Formula & Symmetry & Case & Functional & Remark & Result \\
\hline
Si-site Ti at the (111) twin boundary in NiSi (MnP structure type) & - & substituting on the most open Si site, one solute atom per 1.14 nm² & r2SCAN & not checked against measurements & E$_{seg}$ relative to a substitutional site in bulk NiSi (negative if bound) -0.13 eV \\
AlN & - & Mg interstitial, neutral, averaged over directions & HSE06 (partly with r2SCAN force constants) + T-matrix and Boltzmann transport & the same calculation in r2SCAN missed its lab check & defect concentration n$_{d}$ that lowers κ$_{L}$ by 10% at 300 K 2.9e+18 cm^-3; defect concentration n$_{d}$ that lowers κ$_{L}$ by 50% at 300 K 4.3e+19 cm^-3 \\
solid HfF$_{4}$ & C2/c & etch reaction HfF4(s) + en(g) → HfF4(en)(g) (en = ethylenediamine) & rev-vdW-DF2//r2SCAN+rVV10 & only r2SCAN+rVV10 has a lab check's verdict & energy of the overall reaction per atom removed 0.19 eV \\
reaction AlH(dmap)* → Al(dmap)* + H* on Al-terminated NiAl(100) & - & dmap: 1-dimethylamino-2-propoxide & RPBE//rev-vdW-DF2 & - & activation energy (E$_{a}$) relative to the adsorbed reactant state 0.33 eV \\
polar orthorhombic (Pca21) HfO2 with Ti on 6.25% of the cation sites & - & (111) film at -2% biaxial strain, one quasi-random Hf30Ti2O64 cell, uniform polarization reversal through the tetragonal structure & HSE06 on r2SCAN+rVV10 geometries & - & calculated electronic band gap (at the transition state) 4.76 eV \\
the gas-phase ion-pair formation e⁻ + Mo(CO)5(SMe2) → Mo(CO)5⁻ + Me2S⁺ + e⁻ & - & - & ωB97M-V//ωB97X-D3(BJ) & not checked against measurements & thermodynamic energy threshold E$_{thr}$ at 0 K 8.12 eV \\
near-interface Ge dangling-bond defect backed by one Ge and two Si at SiO$_{2}$ on relaxed Si$_{0.25}$Ge$_{0.75}$(001) & - & 0.9 Å into the Si0.25Ge0.75 from interface 1, total charge 0, reaction: Ge-H + H′2 → Ge-H′ + HH′ & HSE06 & one path at one site in one model; this method missed its lab check & E$_{a}$,fwd 3.02 eV \\
O vacancy near an interface of the HfO$_{2}$/SiO$_{2}$/Si(001) stack & - & 0.4 Å into the amorphous SiO2 from interface 3, the second interface of SiO2 with HfO2, at a site bonded to 2 Hf + 1 Si & HSE06 & one site in one model; a metastable level; not converged with the cell's size; this method missed its lab check & ΔQ (+2/+1) 6.7 amu^½ Å \\
SiH(NMe2)3 adsorbed on a free monolayer of WS2 & - & coverage 0.72 per nm², intact & r2SCAN+rVV10 & - & surface deformation energy 0.00 eV; distortion energy of the adsorbate, E$_{dist}$,ads 0.02 eV; interaction energy (E$_{int}$) of the distorted fragments, adsorbate and surface -0.60 eV; E$_{c}$^nl contribution to E$_{ads}$ -0.49 eV \\
the reaction CH3C(C)NH2* → CH2C(C)NH2* + H* on Co/Si-terminated CoSi2(110) & - & - & r2SCAN+rVV10//rev-vdW-DF2 & the same calculation in rev-vdW-DF2 missed its lab check; the barrier may be too low, as DFT didn't follow the whole path & activation energy (E$_{a}$) relative to the adsorbed reactant state 1.10 eV \\
galena (PbS) & - & Rh-for-Pb substitution & DD-RSH-CAM & - & shortest Rh–S bond length, q = +1 2.43 Å; Rh off-site displacement, q = +1 0.01 Å; shortest Rh–S bond length, q = 0 2.48 Å; Rh off-site displacement, q = 0 0.02 Å; shortest Rh–S bond length, q = -1 2.53 Å; Rh off-site displacement, q = -1 0.64 Å \\
bare zinc-blende ZnS(110) & - & surface Zn atom (bonded to 3 S, and to Cl of the adsorbate; level with the adsorbate-free surface's top heavy atom) beside reacted SiCl4 (split into Cl3Si (on S and Zn) and Cl (on Zn)), coverage 0.82 per nm² & HSE06 ΔSCF on r2SCAN+rVV10 geometries & its lab check passed, but had no case like this; other products may be lower & XPS chemical shift of Zn 2p3/2 from the substrate component 0.00 eV \\
m-ZrO$_{2}$ & - & Sr-for-Zr substitution, net spin 2 μB at charge +2 and 1 μB at charge +1, in a metastable form at charge +1 & DD-r2SCAN + one-dimensional multiphonon theory with HSE06 coupling & the same atoms are lower as another defect; the host also self-traps holes; from an extrapolated curve; such values missed their lab check badly, and real capture can be far faster & hole capture cross section by direct multiphonon emission at 300 K for the defect in charge state +1 1.2e-16 cm² \\
out-diffusion of oxygen at the stepped (211) surface of iridium & - & the most weakly bound atom of an adsorbed layer of 15.1 O atoms/nm² (11 per cell), with the others left on the surface, from its most stable site up to 2.15 Å deep to that on the surface & r2SCAN+rVV10 + harmonic transition-state theory on rescaled rev-vdW-DF2 geometries and vibrations & not checked against measurements & common logarithm of the first-order rate constant (s⁻¹) at 200 °C -13.7; common logarithm of the first-order rate constant (s⁻¹) at 300 °C -9.0; common logarithm of the first-order rate constant (s⁻¹) at 400 °C -5.7 \\
Ru & #225 & in shear on (110) along [1-10], other stresses relaxed & r2SCAN & - & Cauchy shear stress at 1.4% shear strain 1.78 GPa; Cauchy shear stress at 3.5% shear strain 4.41 GPa; Cauchy shear stress at 7% shear strain 9.27 GPa; Cauchy shear stress at 10.5% shear strain 14.5 GPa \\
amorphous In-Ga-Zn oxide (In:Ga:Zn = 3:1:1) & - & In atom (bonded to 5 O; 3.77 Å from the defect) at an O vacancy with one H 2.1 Å away (charge -1; as H on metal; the missing O was bonded to 1 In and 3 Zn; the metals nearest to the vacant site are Zn at 1.6 Å, Zn at 1.9 Å, In at 2.0 Å, Zn at 2.7 Å and Zn at 3.3 Å) & LAK on r2SCAN geometries & such values missed their lab check, which had only other elements; a learned potential made the glass; it may ionize in a larger cell; metals trap two of the electrons, and in HSE06 such forms are almost never as stable as charge +1 & ¹¹⁵In quadrupolar coupling constant C_Q 217 MHz \\
amorphous In-Ga-Zn-O (In:Ga:Zn = 1:3:6) & - & metal atom (of those within 4 Å) whose 1s level changes most at interstitial H (charge +1) & LAK ΔSCF on r2SCAN geometries & not checked against measurements; a learned potential made the glass; some sites aren't minima in HSE06; some sites include a lasting rearrangement of the glass & Zn 2p ΔBE spread (1σ over the 22 selected sites that are Zn) 0.40 eV \\
[Cr(C$_{2}$O$_{4}$)(OH)(H$_{2}$O)$_{3}$]⁰(aq) & - & octahedral, quartet, ligand bound by 2 carboxyl O; ligand, in any protonation state: oxalate & B3LYP-D4/C-PCM with no outer waters & - & Cr–O(carboxyl) distance 1.961 Å; Cr–O(hydroxide) bond distance 1.872 Å; r$_{min}$(Cr–O$_{water}$) 2.064 Å; longest Cr–OH2 bond length 2.100 Å \\
gas-phase dissociation Sc(NH2)(OiPr)2⁻ → Sc(OiPr)2 + NH2⁻ & - & - & ωB97M-V//ωB97X-D3(BJ) & not checked against measurements & dissociation energy D_0 3.73 eV \\
hydroxylated (0001) slab of wurtzite ZnO (bridging OH: 5.6 nm⁻²) & - & C atom (in C5H13InNO; bonded to 2 H, N and C) of the adsorbed product of the step O-InMe(dmp)* + H2O → O-In(OH)(dmp)* + CH4 (earlier: InMe2(dmp) binds at O-H and loses Me as CH4; dmp = 3-dimethylaminopropyl), coverage 0.92 per nm² & PBEsol ΔSCF on r2SCAN+rVV10 geometries & its lab check passed, but had no case like this; the slab has an unscreened polarization field; the slab's own field lowers the top's lines by roughly 0.2 eV against the substrate's; the product may have lower forms & C 1s BE (vs. E$_{vac}$ of the adsorbate-free surface, one-point calibration to experiment) 289.55 eV \\
amorphous In$_{2}$O$_{3}$ (a-In$_{2}$O$_{3}$) & - & In atom (neighbours O at 2.10, 2.11, 2.12 and 2.16 Å; H at 1.99 Å; nearest metal In at 3.09 Å; 1.99 Å from the defect) at an O vacancy holding two H (charge 0; as two H on metals; the missing O was bonded to 4 In; nearest metals In at 2.0 Å, In at 2.2 Å, In at 2.3 Å, In at 2.4 Å and In at 3.3 Å) & LAK ΔSCF on r2SCAN geometries & not checked against measurements; a learned potential made the glass & In 3d core-level binding energy shift relative to the In average in the defect-free film 0.33 eV \\
bare InAs(001)-β2(2×4) & - & reaction In(CH3)3(g) → In(CH3)2* + CH3* (dissociative adsorption; In(CH3)2 goes to the As atom and CH3 to the In atom) at a threefold atom at the trench's edge and the dimer atom that it bears (bare In and bare As), 2.96 nm² cell & HSE06-D3(BJ)//r2SCAN+rVV10 & not checked against measurements & binding energy before reaction (negative if bound) -0.95 eV; overall reaction energy, from the separated reactants to the product -1.49 eV \\
amorphous Al$_{2}$O$_{3}$ capped with amorphous ZrO$_{2}$ & - & O atom (bonded to 4 Zr at 2.15 to 2.33 Å; 2.3 Å from the defect's centre; 5.9 Å into the amorphous ZrO2 from the interface) at an O vacancy (charge 0; 5.7 Å into the amorphous ZrO2 from the interface) in a stack & PBEsol ΔSCF on HSE06 geometries & atoms' shifts narrowly missed their lab check; one small model of the interface; includes a wider rearrangement of the stack & ΔBE (O 1s, same atom, with defect minus without) 0.02 eV; O 1s initial-state shift referenced to the same atom without the defect 0.17 eV; final-state contribution to the O 1s core-level shift relative to the same atom without the defect -0.15 eV \\
amorphous In-Zn oxide (In:Zn = 2:1) & - & Zn atom (neighbours O at 1.89, 1.96 and 1.97 Å; H at 1.73 Å; nearest metal In at 2.98 Å; 1.73 Å from the defect) at interstitial H (charge -1; as H on metal; nearest metals Zn at 1.7 Å, In at 2.1 Å, In at 2.2 Å, In at 3.0 Å and In at 3.0 Å) & r2SCAN ΔSCF & not checked against measurements; a learned potential made the glass; usually not the lowest form at this charge; without the cell's charged background, about 0.2 eV higher per unit of positive charge & Zn 2p core-level binding energy shift relative to the Zn average in the defect-free film 0.00 eV \\